Computed values

compound & symmetry & theory & absorption cross section per particle volume (C_abs/V) for a small sphere immersed in water, 400 to 700 nm [μm²/μm³] & absorption cross section per particle volume (C_abs/V) for a small sphere immersed in water, 700 to 1350 nm [μm²/μm³] \\
\hline
Cu4AuAl & C2/m & DFT (r2SCAN) & 27 & 1.2 \\